Calculated properties

With r2SCAN+SOC, we obtain for Cu substituting for Zn in MoNb2Zn in P4/mmm, no. 123 (Cu doping level: 25%) an electronic density of states near the Fermi level (within about 0.4 eV) of 0.567 states/eV per atom. Calculations on CaFe3LaO9Sr in P3m1, no. 156 with SCAN yield an electronic density of states near the Fermi level (within about 0.4 eV) of 0.228 states/eV per atom, a spin polarization ratio near the Fermi energy of -15.01 % and a largest on-site spin moment of 3.437 Bohr magnetons. Calculations on a neutral vacancy on the O sublattice (next to 4 Eu) in Eu2O7Sn2 in Fd-3m, no. 227 (44-atom supercell) with r2SCAN yield an electronic density of states near the Fermi level (within about 0.4 eV) of 0.267 states/eV per atom, a spin polarization ratio near the Fermi energy of 100 %, a total spin moment m_s of the cell of 50 Bohr magnetons and a largest on-site spin moment of 6.230 Bohr magnetons. With PBEsol, we obtain for AgAl4NiSr2 in Pm, no. 6 an electronic density of states near the Fermi level (within about 0.4 eV) of 0.462 states/eV per atom. Calculations on Fe substituting for Pd in Pd2NiTe4 in C2/m (1 in 8) with PBEsol yield an electronic density of states near the Fermi level (within about 0.4 eV) of 0.608 states/eV per atom. Calculations on Au2Nb in P6/mmm, no. 191 with r2SCAN+SOC yield an electronic density of states near the Fermi level (within about 0.4 eV) of 0.332 states/eV per atom. With r2SCAN-L, we obtain for Ag substituting for Hf in δ-HfN (substitution level 1/27) (remark: doubtful) an electronic density of states near the Fermi level (within about 0.4 eV) of 0.267 states/eV per atom. With AM05, we obtain for Ag6AlGaMg8 in I4/mmm, no. 139 an electronic density of states near the Fermi level (within about 0.4 eV) of 0.296 states/eV per atom. Calculations on a neutral Si vacancy in Pd8Si2S in P-1 (33-atom cell) with BLYP yield an electronic density of states near the Fermi level (within about 0.4 eV) of 0.457 states/eV per atom. Calculations on a neutral vacancy on the Cu sublattice (12-fold site) in AlCu5P in P4/mmm, no. 123 (28-atom supercell) with r2SCAN+D3(BJ)-ATM yield an electronic density of states near the Fermi level (within about 0.4 eV) of 0.317 states/eV per atom. Calculations on a neutral vacancy on the Ag sublattice (next to 2 Ag, 6 Ca and 1 Sr) in Ag2CaSr in Pmma, no. 51 (32-atom supercell) with LDA yield an electronic density of states near the Fermi level (within about 0.4 eV) of 0.572 states/eV per atom. With LDA, we obtain for a neutral Al antisite on the Ni site (site 2 of 3) in Al7Ni5Rh2 in P2/m, no. 10 (28-atom supercell) an electronic density of states near the Fermi level (within about 0.4 eV) of 0.395 states/eV per atom. Calculations on Ag substituting for Hg in Cu2HgS2SnTe2 in Fmm2, no. 42 (substitution level 1/4) with r2SCAN-L yield an electronic density of states near the Fermi level (within about 0.4 eV) of 0.309 states/eV per atom. With r2SCAN+SOC, we obtain for Ge5Sn in P2_1/m, no. 11 an electronic density of states near the Fermi level (within about 0.4 eV) of 0.042 states/eV per atom. Calculations on Ni9Sb2Ta in P4/mmm, no. 123 with PBEsol yield an electronic density of states near the Fermi level (within about 0.4 eV) of 0.661 states/eV per atom. With LDA, we obtain for GaLa4Zn3 in R-3m, no. 166 an electronic density of states near the Fermi level (within about 0.4 eV) of 0.901 states/eV per atom. With vdW-DF-cx, we obtain for a neutral Sn-on-Ir antisite (site 1 of 3) in La2Ir4Sn3Ge in P-4m2 (30-atom cell) an electronic density of states near the Fermi level (within about 0.4 eV) of 0.588 states/eV per atom. With PBEsol, we obtain for AsMo2S2 in P-1, no. 2 an electronic density of states near the Fermi level (within about 0.4 eV) of 0.379 states/eV per atom. With SCAN, we obtain for Fe substituting for Co in Co6HfSi6 in P6/mmm, no. 191 (Fe doping level: 16.7%) an electronic density of states near the Fermi level (within about 0.4 eV) of 0.490 states/eV per atom, a spin polarization ratio near the Fermi energy of -13.95 %, a total spin moment m_s of the cell of 2.174 Bohr magnetons and a largest on-site spin moment of 1.602 Bohr magnetons. With PBEsol, we obtain for Li substituting for Ni in MoNiAl10 in R-3 (1 in 4) an electronic density of states near the Fermi level (within about 0.4 eV) of 0.479 states/eV per atom. Calculations on Cd substituting for Mo in A15 IrMo3 (substitution level 1/24) with r2SCAN+D3(BJ) yield an electronic density of states near the Fermi level (within about 0.4 eV) of 0.917 states/eV per atom. Calculations on a neutral vacancy on the Mg sublattice (site 3 of 3) in Mg6Sn2Sr in P4/mmm, no. 123 (36-atom supercell) with HSE06 yield an electronic density of states near the Fermi level (within about 0.4 eV) of 0.287 states/eV per atom. Calculations on a neutral O interstitial in AlN2Zr4 in Cmcm, no. 63 (28-atom supercell) with HSE06 yield an electronic density of states near the Fermi level (within about 0.4 eV) of 0.305 states/eV per atom. With MGGAC, we obtain for a neutral vacancy on the Ag sublattice (next to 5 Ag and 7 Pt) in AgPt2 in P3, no. 143 (36-atom supercell) an electronic density of states near the Fermi level (within about 0.4 eV) of 0.737 states/eV per atom. Calculations on Bi substituting for Cu in CuNi2TeO6 in R3 (1 in 4) with SOGGA11 yield an electronic density of states near the Fermi level (within about 0.4 eV) of 0.521 states/eV per atom, a spin polarization ratio near the Fermi energy of -9.51 %, a total spin moment m_s of the cell of 1.828 Bohr magnetons and a largest on-site spin moment of 1.491 Bohr magnetons. With HSE06, we obtain for P substituting for Se in parkerite-type Bi2Rh3Se2 (substitution level 1/8) an electronic density of states near the Fermi level (within about 0.4 eV) of 0.287 states/eV per atom. Calculations on Br substituting for Te in SScTe in Cmcm, no. 63 (substitution level 1/12) with HSE06 yield an electronic density of states near the Fermi level (within about 0.4 eV) of 0.161 states/eV per atom. Calculations on AlMg3Y3Zn2 in P31m, no. 157 with rev-vdW-DF2 yield an electronic density of states near the Fermi level (within about 0.4 eV) of 0.687 states/eV per atom. With r2SCAN+SOC, we obtain for Au substituting for W in Ge2W in I4/mmm, no. 139 (substitution level 1/9) an electronic density of states near the Fermi level (within about 0.4 eV) of 0.232 states/eV per atom. With r2SCAN, we obtain for HfZrFe2Cu in Cc an electronic density of states near the Fermi level (within about 0.4 eV) of 0.980 states/eV per atom and an excess enthalpy over a mechanical mixture of C2/c Zr2Fe2Cu and C2/c Hf2Fe2Cu of 1.100 meV/atom. With PBEsol, we obtain for In3S4 in Fd-3m, no. 227 an electronic density of states near the Fermi level (within about 0.4 eV) of 0.327 states/eV per atom, a polycrystalline shear modulus in the Voigt-Reuss-Hill approximation of 9.24 GPa, a modulus of elasticity (Hill average) of 26.42 GPa, an elastic tensor component C11 of 67.83 GPa, an elastic tensor component C12 of 58.94 GPa and an elastic tensor component C44 of 15.02 GPa. With PBEsol, we obtain for Cu substituting for Pd (site 1 of 3) in Ca6Pd5 in C2/m (1 in 15) an electronic density of states near the Fermi level (within about 0.4 eV) of 0.396 states/eV per atom.